Computed values

Task: estimate the PBEsol on r2SCAN+rVV10 geometries result for rutile-type TiO$_{2}$ with 1 B and 1 Ta substituted on the Ti sublattice per 16-formula-unit cell (lowest arrangement found, stress-free, space group P1, the ideal rutile cell's axes a ≤ b) (remark: not checked against measurements; the rutile cell can't hold a distortion that may lower it).
Answer: average boron Born charge along a 3.16 e, mean Born charge of boron in the b direction 1.53 e, mean Z*$_{cc}$(B) 3.73 e, average oxygen Born charge along a -2.91 e, mean Born charge of oxygen in the b direction -2.92 e and mean Z*$_{cc}$(O) -3.50 e